{"formula": "InGaZnO4 (amorphous)", "case": "O atom (bonded to 3 In and 1 Ga; 2.81 Å from the defect) at an O vacancy holding one H (charge -1; as H on metal; the missing O was bonded to 2 Ga and 1 Zn; nearest metals Ga at 1.9 Å, Zn at 2.5 Å, Ga at 2.9 Å, Ga at 3.1 Å and In at 3.6 Å)", "xc": "DFT (r2SCAN)", "remark": "not checked against measurements; a learned potential made the glass; metals trap two of the electrons, and in HSE06 such forms are almost never as stable as charge +1; includes a lasting rearrangement of the glass; without the cell's charged background, about 0.2 eV higher per unit of positive charge; with the core hole its sign may differ", "initial-state O 1s core-level binding energy shift relative to the O average in the defect-free film [eV]": -0.09, "initial-state O 1s core-level shift (CLS) from the same atom's binding energy in the pristine structure [eV]": 0.06}